First-principles data

r2SCAN+rVV10 run on YAuSe2 (Pnma) finished: magnetic moment = 0.00 μ_B/atom
r2SCAN run on DyMnSi (Pnma) (remark: 4f moments left out) finished: magnetic moment = 0.00 μ_B/atom
PBE run on hexagonal CaBeSi (#194) finished: magnetic moment = 0.00 μ_B/atom
LDA run on tetragonal Os2IrB2 (#139) finished: magnetic moment = 0.00 μ_B/atom
r2SCAN+rVV10 run on antiperovskite Ca3SbN finished: magnetic moment = 0.00 μ_B/atom
PBE run on BaSrCu8 (Cmcm) finished: magnetic moment = 0.00 μ_B/atom
r2SCAN run on Ruddlesden-Popper SrLa2Al2O7 (#139) finished: magnetic moment = 0.00 μ_B/atom
PBEsol run on orthorhombic LaNiGa2 (#63) finished: magnetic moment = 0.00 μ_B/atom
r2SCAN run on LaAc2O3Br3 (C2/m) finished: magnetic moment = 0.00 μ_B/atom
r2SCAN run on tetragonal ThRh2Si2 (#139) finished: magnetic moment = 0.00 μ_B/atom
r2SCAN+rVV10 run on Tl2CaXeSe2 (R-3m) finished: magnetic moment = 0.00 μ_B/atom
r2SCAN run on Dy3Ni6Ga2 (Im-3m) (remark: 4f moments left out) finished: magnetic moment = 0.00 μ_B/atom